{"compound": "Si", "space_group": "Fd-3m", "system": "C on Si's site at the coherent twin boundary on (111), charge 0", "method": "r²SCAN (VASP)", "remark": "not checked against measurements", "segregation energy at the site closest to the fault plane (negative = bound) [eV]": 0.049, "minimum segregation energy among sites near the fault, negative if attractive [eV]": -0.003, "change in fault energy per 1% of sites, estimated for a dilute random solid solution [mJ/m²]": -1.2}
{"compound": "single Ge-for-Zr substitution 1.1 Å under the terminating Si plane of ZrSi2(021)", "system": "axes c < a < b, Ge relaxes off the site", "method": "BEEF-vdW on rescaled rev-vdW-DF2 geometries", "remark": "the same calculation in rev-vdW-DF2 missed its lab check on pure metals; metastable, as a structure with a displaced host atom lies lower; reference state: metastable, as a structure with a displaced host atom lies lower", "E_segr from a like site at 4.6 Å depth to this site (negative if exothermic) [eV]": -1.23}
{"compound": "IrAl", "space_group": "Pm-3m, no. 221", "system": "Hf_Ir at the (110) APB, with a shift of 1/2[1-11], after sliding sideways from the ideal structure", "method": "DFT-r2SCAN", "remark": "not checked against measurements", "segregation energy at the site closest to the fault plane (negative = bound) [eV]": -1.801}
{"compound": "SiC (silicon carbide)", "space_group": "P6_3mc, no. 186", "system": "Tl substituting for Si at the (0001) stacking fault, (4,1) in Zhdanov notation,, 4H polytype, Zhdanov numbers counted towards the Si face, charge -1", "method": "HSE06 on r²SCAN geometries (VASP)", "remark": "not checked against measurements; uncertain by about 0.005 eV from the potential step across the fault", "segregation energy (on the site nearest the fault plane, negative if bound, from the bulk's hexagonal site, from the side of the polar fault on which the guest's energy is lower) [eV]": 0.013, "segregation energy (on the lowest site near the fault, negative if bound, from the bulk's hexagonal site, from the side of the polar fault on which the guest's energy is lower) [eV]": -0.075}
{"compound": "In in place of one Ni atom 0.7 Å below the Ni-terminated δ-Ni2Si(100) surface", "system": "axes b < a < c, In relaxes off the site", "method": "rev-vdW-DF2", "remark": "this method missed its lab check on pure metals; reference state: a host atom moved far off its site", "E_segr from a like site at 3.8 Å depth to this site (negative if exothermic) [eV]": -2.48}
{"compound": "W (tungsten)", "space_group": "Im-3m, no. 229", "system": "W-site Ir at the energy barrier top for 1/2[1-11] shear on (110)", "method": "RPBE on r²SCAN geometries", "remark": "not checked against measurements", "segregation energy at the site closest to the fault plane (negative = bound) [eV]": -1.019}
{"compound": "BAs", "space_group": "F-43m", "system": "Se on As's site at the coherent twin boundary on (111), a rotation twin, charge +1", "method": "HSE06 on r²SCAN geometries (VASP)", "remark": "not checked against measurements; uncertain by about 0.005 eV from the potential step across the fault", "dopant segregation energy at the site closest to the fault plane, taken from the side of the polar fault with the lower dopant energy, negative values meaning segregation is favored [eV]": 0.022, "minimum segregation energy over sites near the planar fault, for the side of the polar fault on which the defect has the lower energy, negative if bound to the fault [eV]": -0.003}
{"compound": "AlSb (aluminum antimonide)", "space_group": "F-43m, no. 216", "system": "As substituting for Al at an intrinsic stacking fault (ISF) on (111), charge 0", "method": "HSE06 on r²SCAN geometries (VASP)", "remark": "not checked against measurements", "segregation energy at the site closest to the fault plane (negative = bound) [eV]": -0.116}
{"compound": "Ru (ruthenium)", "space_group": "Fm-3m, no. 225", "system": "Pb_Ru at the (111) CTB", "method": "DFT-r2SCAN", "remark": "not checked against measurements; the reference site may not be converged", "segregation energy at the site closest to the fault plane (negative = bound) [eV]": 0.591, "minimum segregation energy among sites near the fault, negative if attractive [eV]": -0.042}
{"compound": "GaSb (gallium antimonide)", "space_group": "F-43m, no. 216", "system": "Sc_Ga at the (111) CTB, a rotation twin, charge 0", "method": "DFT-r2SCAN", "remark": "not checked against measurements", "segregation energy at the site closest to the fault plane (negative = bound) [eV]": -0.064, "change in fault energy per 1% of sites, estimated for a dilute random solid solution [mJ/m²]": -1.0}
{"compound": "Ir (iridium)", "space_group": "Fm-3m, no. 225", "system": "Ir-site As at the energy barrier top for 1/6[11-2] shear on (111)", "method": "DFT-r2SCAN", "remark": "not checked against measurements", "segregation energy at the site closest to the fault plane (negative = bound) [eV]": -0.422, "change in fault energy per 1% of sites, estimated for a dilute random solid solution [mJ/m²]": -26.2}
{"compound": "GaP (gallium phosphide)", "space_group": "F-43m, no. 216", "system": "Sn substituting for P at an intrinsic stacking fault (ISF) on (111), charge -1", "method": "HSE06 on r²SCAN geometries (VASP)", "remark": "not checked against measurements; uncertain by about 0.005 eV from the potential step across the fault", "dopant segregation energy at the site closest to the fault plane, taken from the side of the polar fault with the lower dopant energy, negative values meaning segregation is favored [eV]": -0.039}
{"compound": "CdS", "space_group": "P63mc", "system": "interstitial He at the I2 stacking fault on (0001), charge 0", "method": "HSE06 on r²SCAN geometries", "remark": "not checked against measurements", "segregation energy for the most stable site in the planar fault, with negative values meaning binding [eV]": 0.134, "minimum segregation energy among sites near the fault, negative if attractive [eV]": -0.001}
{"compound": "GaAs (gallium arsenide)", "space_group": "F-43m, no. 216", "system": "substitutional Zn on the Ga site at the (111) extrinsic stacking fault, charge -1", "method": "r²SCAN (VASP)", "remark": "not checked against measurements; uncertain by about 0.005 eV from the potential step across the fault", "dopant segregation energy at the site closest to the fault plane, taken from the side of the polar fault with the lower dopant energy, negative values meaning segregation is favored [eV]": 0.015, "minimum segregation energy over sites near the planar fault, for the side of the polar fault on which the defect has the lower energy, negative if bound to the fault [eV]": 0.005}
{"compound": "Al (aluminum)", "space_group": "Fm-3m, no. 225", "system": "Al-site Ta at the energy barrier top for 1/6[11-2] shear on (111)", "method": "PBEsol on r²SCAN geometries", "remark": "not checked against measurements; the reference site may not be converged", "segregation energy at the site closest to the fault plane (negative = bound) [eV]": 0.051}
{"compound": "TaSi2 (tantalum disilicide)", "space_group": "P6_222, no. 180", "system": "substitutional Co on the Ta site at a stacking fault on the (0001) plane, with a shift of 1/6[2-1-10]", "method": "DFT-r2SCAN", "remark": "not checked against measurements; the guest's magnetic state differs between sites", "segregation energy at the site closest to the fault plane (negative = bound) [eV]": 0.420, "minimum segregation energy among sites near the fault, negative if attractive [eV]": -0.144, "change in fault energy per 1% of sites, estimated for a dilute random solid solution [mJ/m²]": -0.1}
{"compound": "Au", "space_group": "Fm-3m", "system": "Sc on Au's site at the top of the slip by 1/6[11-2] on (111)", "method": "RPBE on r²SCAN geometries", "remark": "not checked against measurements", "segregation energy at the site closest to the fault plane (negative = bound) [eV]": 0.040, "minimum segregation energy among sites near the fault, negative if attractive [eV]": -0.010}
{"compound": "H in place of one Si atom 0.6 Å below the Co/Si-terminated CoSi(100) surface", "system": "H sits at the side of the vacancy, whose formation is included", "method": "r²SCAN+rVV10 on rescaled rev-vdW-DF2 geometries", "remark": "the same calculation in rev-vdW-DF2 missed its lab check on pure metals; the slab may have a lower magnetic state", "E_segr from a like site at 4.4 Å depth to this site (negative if exothermic) [eV]": -0.15}
{"compound": "Ge (germanium)", "space_group": "Fd-3m, no. 227", "system": "interstitial Au at the (111) extrinsic stacking fault, charge +1", "method": "PBEsol on rescaled r²SCAN geometries (VASP)", "remark": "not checked against measurements; the reference site may not be converged", "segregation energy at the most favorable site in or next to the fault (negative if bound) [eV]": -0.114}
{"compound": "TiSi2 (titanium disilicide)", "space_group": "Fddd, no. 70", "system": "substitutional Ru on the Ti site at a stacking fault on the (001) plane, with a shift of 1/4[110], axes b < a < c", "method": "PBEsol on r²SCAN geometries", "remark": "not checked against measurements", "segregation energy at the site closest to the fault plane (negative = bound) [eV]": -0.150}
{"compound": "I-substituted IrSi(011) (Si-terminated, one Si → I, site depth 2.7 Å)", "system": "axes b < a < c", "method": "rev-vdW-DF2", "remark": "this method missed its lab check on pure metals; a whole plane shifted sideways, so it may depend on the slab's size; reference state: a whole plane shifted sideways, so it may depend on the slab's size", "E_segr from a like site at 4.5 Å depth to this site (negative if exothermic) [eV]": 0.55}
{"compound": "Zr (zirconium)", "space_group": "P6_3/mmc, no. 194", "system": "N interstitial at the (0001) I2 stacking fault", "method": "PBEsol on r²SCAN geometries", "remark": "not checked against measurements", "segregation energy for the most stable site in the planar fault, with negative values meaning binding [eV]": 0.016}
{"compound": "ZnO (zinc oxide)", "space_group": "P6_3mc, no. 186", "system": "Sc_Zn at the (10-10) IDB* inversion domain boundary, charge +1", "method": "PBEsol on r²SCAN geometries", "remark": "not checked against measurements", "segregation energy at the site closest to the fault plane (negative = bound) [eV]": 0.000, "minimum segregation energy among sites near the fault, negative if attractive [eV]": -0.063}
{"compound": "GaN (gallium nitride)", "space_group": "P6_3mc, no. 186", "system": "Li interstitial at the (0001) I2 stacking fault, charge +1", "method": "DFT-r2SCAN", "remark": "not checked against measurements", "minimum segregation energy over sites in the planar fault, for the side of the polar fault on which the defect has the lower energy, negative if bound to the fault [eV]": -0.251}
{"compound": "TiN (titanium nitride)", "space_group": "Fm-3m, no. 225", "system": "Ti vacancy at the (110) unstable stacking fault along the 1/2[1-10] slip path", "method": "PBEsol on r²SCAN geometries", "remark": "not checked against measurements", "segregation energy at the site closest to the fault plane (negative = bound) [eV]": -0.095}
{"compound": "NiAl (nickel monoaluminide)", "space_group": "Pm-3m, no. 221", "system": "Mg_Al at the (110) APB, with a shift of 1/2[1-11], after sliding sideways from the ideal structure", "method": "DFT-r2SCAN", "remark": "not checked against measurements", "segregation energy at the site closest to the fault plane (negative = bound) [eV]": 0.011, "minimum segregation energy among sites near the fault, negative if attractive [eV]": 0.006}
{"compound": "AlN (aluminum nitride)", "space_group": "P6_3mc, no. 186", "system": "B_Al at the (10-10) IDB* inversion domain boundary, charge 0", "method": "DFT-r2SCAN", "remark": "not checked against measurements", "segregation energy at the site closest to the fault plane (negative = bound) [eV]": -0.166}
{"compound": "Ag (silver)", "space_group": "Fm-3m, no. 225", "system": "W substituting for Ag at an intrinsic stacking fault (ISF) on (111)", "method": "PBEsol on r²SCAN geometries", "remark": "not checked against measurements; this method finds another magnetic state", "segregation energy at the site closest to the fault plane (negative = bound) [eV]": 0.094, "minimum segregation energy among sites near the fault, negative if attractive [eV]": 0.002}
{"compound": "ZnTe (zinc telluride)", "space_group": "F-43m, no. 216", "system": "Cd_Zn at the (111) CTB, a rotation twin, charge 0", "method": "PBEsol on r²SCAN geometries", "remark": "not checked against measurements", "segregation energy at the site closest to the fault plane (negative = bound) [eV]": -0.013}
{"compound": "Cu (copper)", "space_group": "Fm-3m, no. 225", "system": "Cu-site Ge at the energy barrier top for 1/2[1-10] shear on (110)", "method": "PBEsol on r²SCAN geometries", "remark": "not checked against measurements", "segregation energy at the site closest to the fault plane (negative = bound) [eV]": -0.241}
{"compound": "Mo", "space_group": "Im-3m", "system": "interstitial F at the coherent twin boundary on (112)", "method": "RPBE on r²SCAN geometries", "remark": "not checked against measurements; may not be converged with the cell's size", "segregation energy for the most stable site in the planar fault, with negative values meaning binding [eV]": -1.201}
{"compound": "InAs (indium arsenide)", "space_group": "F-43m, no. 216", "system": "Be substituting for In at an intrinsic stacking fault (ISF) on (111), charge -1", "method": "r²SCAN (VASP)", "remark": "not checked against measurements; uncertain by about 0.005 eV from the potential step across the fault", "dopant segregation energy at the site closest to the fault plane, taken from the side of the polar fault with the lower dopant energy, negative values meaning segregation is favored [eV]": 0.056, "minimum segregation energy over sites near the planar fault, for the side of the polar fault on which the defect has the lower energy, negative if bound to the fault [eV]": 0.031}